Simulation summary

ferroelectric orthorhombic HfO2, W-for-Hf substitution (W_Hf), μ_tot(q = -1) = 3 μB, μ_tot(q = -2) = 2 μB by DD-r²SCAN (remark: one charge is never the lowest (negative U)) → ε(−/2−) − Ev 5.78 eV, Ec − ε(−/2−) 1.09 eV
Si [Fd-3m], tantalum impurity on silicon site at an intrinsic (vacancy-type) Frank partial dislocation, Burgers vector 1/3⟨111⟩, line along ⟨110⟩, fault plane (111), core structure: 5/7 ring, with every atom fourfold, one defect per 15.4 Å of line by r2SCAN (remark: this method missed its lab check) → binding energy to the dislocation (positive = attractive) at a Fermi level 0.15 eV above the VBM 2.24 eV, binding energy to the dislocation (positive = attractive) at a Fermi level 0.54 eV above the VBM 2.12 eV